Simulation summary

compound	case	theory	remark	only stable charge state within the gap of amorphous In<sub>3</sub>GaZn<sub>2</sub>O<sub>8</sub> [e]
an O vacancy with added 2 H near the interface of amorphous Al2O3 on amorphous In3GaZn2O8	0.4 Å into the amorphous In3GaZn2O8 from interface 1	r²SCAN	one site in one model; shallow levels aren't counted; the passivant doesn't stay bonded at the defect	4
near-interfacial V_O in an amorphous HfO<sub>2</sub>/In<sub>3</sub>GaZn<sub>2</sub>O<sub>8</sub> bilayer, both layers amorphous	z = 1.2 Å into amorphous In<sub>3</sub>GaZn<sub>2</sub>O<sub>8</sub>, with z = 0 at interface 1	HSE	one site in one model; shallow levels aren't counted; the defect moves or rebonds away from this site; a lower structure may be missing	2